r2SCAN+rVV10 run on bare TiN(100), reaction MoCl5 → MoCl4* + Cl* at a full inhibitor layer of 1,3-diisopropylimidazol-2-ylidene (bound by IiPr → C9H15N2* + ½ H2; 1.7 per nm²), less one molecule per cell,, 1.78 nm² cell (remark: its electronic state is in doubt) finished: reacting Mo-Cl distance at the transition state = 3.33 Å, reacting Mo-Ti distance at the transition state = 2.78 Å, reacting Cl-Ti distance at the transition state = 2.78 Å
r2SCAN+rVV10 run on bare Ru(0001) surface, TaCl5 adsorbed on a full inhibitor layer of butanethiol (bound by BuSH → C4H9S* + ½ H2; 5.7 per nm²), in-plane cell area 1.57 nm² (remark: not checked against measurements) finished: molecular adsorption energy (negative if bound) = -0.66 eV
r2SCAN+rVV10 run on a-SiO2 with an OH site density of 4.1 sites/nm², reaction [C6H5O]* + HfCl4 → Cl* + [C6H5O]HfCl3 at a full inhibitor layer of phenol (bound by phenol + OH* → C6H5O* + H2O; 4.1 per nm²), in-plane cell area 1.45 nm² (remark: one patch of a glass that a learned potential made; the slab has a lower form) finished: Bader charge of the reacting Si atom at the transition state = 3.30 e, Bader charge of the reacting O atom at the transition state = -1.39 e, Bader charge of the reacting Hf atom at the transition state = 2.45 e, Bader charge of the reacting Cl atom at the transition state = -0.68 e
ωB97M-V//r2SCAN+rVV10 run on OH-terminated monoclinic HfO2(-111) (2.3 terminal and 2.3 bridging OH nm⁻²), reaction [C6H6N]* + HfCl4 → Cl* + [C6H6N]HfCl3 at a full inhibitor layer of aniline (bound by aniline + OH* → C6H6N* + H2O; 4.6 per nm²), less one molecule per cell,, in-plane cell area 1.31 nm² (remark: not checked against measurements) finished: reaction energy (from the separated reactants to the adsorbed products) = -1.00 eV, reaction energy (from the separated reactants to the separated products) = 0.56 eV
optB88-vdW//r2SCAN+rVV10 run on bare W(110) surface, reaction ZrCp(NMe2)3 → C11H22N3Zr* + H* (by C-H scission; ZrCp(NMe2)3 = (cyclopentadienyl)tris(dimethylamido)zirconium) at a full inhibitor layer of butanethiol (bound by BuSH → C4H9S* + ½ H2; 6.1 per nm²), less one molecule per cell,, in-plane cell area 1.48 nm² (remark: not checked against measurements; from a constrained structure, not a true saddle; the reference layer relaxed to a lower form) finished: transition-state energy (relative to the separated reactants) = 4.37 eV, activation barrier (from the adsorbed state) = 5.21 eV, shift of the transition-state energy by the inhibitor (inhibited less uninhibited surface, each at its best site) = 7.19 eV
r2SCAN+rVV10 run on clean c-TaN(100), distorted, reaction HfCp2Cl2 → Hf(C5H5)2Cl* + Cl* (HfCp2Cl2 = dichlorobis(cyclopentadienyl)hafnium), in-plane cell area 1.54 nm² (remark: a structure isn't fully relaxed; the ideal slab's distortion is peculiar to this cell) finished: Hf-Cl distance at the transition state (a bond that the reaction breaks) = 3.86 Å, lower bound on the transition state's imaginary frequency = 62 cm-1, zero-point correction to the transition-state energy (relative to the separated reactants) = -0.01 eV
transition-state theory on r2SCAN+rVV10 run on amorphous Al2O3 with 7.2 OH per nm², carrying the product of O-H* + CoCp2 → O-Co(C5H5)* + CpH, reaction Co(C5H5)* + H2 → CoH(C5H5)* + H* (with that H on an atom that held the fragment), 1.11 nm² cell, gas at 10 Pa (remark: not checked against measurements; includes a rearrangement of the surface; its electronic state is in doubt; one patch of a glass that a learned potential made; the precursor's own reaction is doubtful; the product can fall back, so it assumes a further step that takes 1 s; the product is barely a minimum; the reference surface isn't in its lowest form; the slab has a lower form; with estimated vibrations) finished: log10 of the net rate per site in s⁻¹, ignoring competing reactions (150 °C) = -14.9, log10 of the net rate per site in s⁻¹, ignoring competing reactions (250 °C) = -14.4, log10 of the net rate per site in s⁻¹, ignoring competing reactions (350 °C) = -14.1, log10 of the net rate per site in s⁻¹, ignoring competing reactions (450 °C) = -13.8
r2SCAN+rVV10 run on bare Cu(100) surface, MoCl5 adsorbed on a full inhibitor layer of butanethiol (bound by BuSH → C4H9S* + ½ H2; 5.9 per nm²), less one molecule per cell,, in-plane cell area 1.01 nm² (remark: it binds more strongly between the inhibitors; the adsorbed precursor is ionized, so this holds only at about one per cell; the reference layer relaxed to a lower form) finished: shortest distance from the molecule's Cl to an inhibitor's H = 2.67 Å, height of the precursor's Mo above the undisturbed layer's top heavy atom = 0.9 Å, net Bader charge of the adsorbed molecule = -0.70 e
rev-vdW-DF2//r2SCAN+rVV10 run on (NH2 + H)/Si(100)-(2×1) (1 NH2 and 1 H per dimer, all NH2 on the same side of the row), reaction N-H* + HfCl4 → N-HfCl3* + HCl, in-plane cell area 1.18 nm² (remark: not checked against measurements) finished: reaction energy (from the separated reactants to the separated products) = 0.47 eV
r2SCAN+rVV10 run on Mo(110) surface covered by half a monolayer of oxygen on triply coordinated sites in a (2×1) pattern, reaction [C6H5N]H* + Ru(EtCp)2 → [C6H5N]Ru(EtCp)* + EtCpH (Ru(EtCp)2 = bis(ethylcyclopentadienyl)ruthenium) at a full inhibitor layer of aniline (bound by aniline → C6H6N* + ½ H2; 3.9 per nm²), less one molecule per cell,, in-plane cell area 1.82 nm² (remark: not checked against measurements; from a constrained structure, not a true saddle) finished: transition-state energy (relative to the separated reactants) = 4.08 eV, activation barrier (from the adsorbed state) = 4.89 eV
optB88-vdW//r2SCAN+rVV10 run on a-Si3N4 surface bearing 4.3 NH2 groups and 4.3 NH groups per nm², reaction [C6H5O]* + MoCl5 → Cl* + [C6H5O]MoCl4 at a full inhibitor layer of phenol (bound by phenol → C6H5O* + H*; 1.7 per nm²), less one molecule per cell,, in-plane cell area 1.16 nm² (remark: not checked against measurements; from a constrained structure, not a true saddle; its edge-sharing tetrahedra may be unusually reactive; one patch of a glass that a learned potential made; the slab has a lower form) finished: transition-state energy (relative to the separated reactants) = 0.59 eV
HSE06-D3(BJ)//r2SCAN+rVV10 run on Mo native oxide, modeled as a-MoO3 with 4.1 OH/nm², reaction [C6H6N]* + Ru(EtCp)2 → EtCp* + [C6H6N]Ru(EtCp) (Ru(EtCp)2 = bis(ethylcyclopentadienyl)ruthenium) at a full inhibitor layer of aniline (bound by aniline + OH* → C6H6N* + H2O; 2.7 per nm²), in-plane cell area 1.46 nm² (remark: not checked against measurements; one patch of a glass that a learned potential made) finished: reaction energy (from the separated reactants to the adsorbed products) = 1.36 eV, reaction energy (from the separated reactants to the separated products) = 2.84 eV